Simulation summary

Ru(0001)-(2×2)-O (0.25 ML, hcp sites), reaction Ru(dmbd)(CO)3 → C9H9O3Ru* + H* (by C-H scission, on the surface's metal atoms; Ru(dmbd)(CO)3 = tricarbonyl(2,3-dimethylbutadiene)ruthenium), supercell area of 1.01 nm² | RPBE//r²SCAN+rVV10 (remark: not checked against measurements) | reaction energy (from the separated reactants to the adsorbed products) 1.34 eV
CO dissociation (CO* → C* + O*) on Mo(110) with atomic carbon preadsorbed at 8.9 nm⁻², A = 1.12 nm² | RPBE//rev-vdW-DF2 (remark: not checked against measurements; the surface itself rearranges; the layer rearranges into a higher form than its reference, and a lower one may exist; the layer has a lower arrangement that the search missed; may include a further rebuilding of the surface) | reaction energy (each species adsorbed separately) -1.47 eV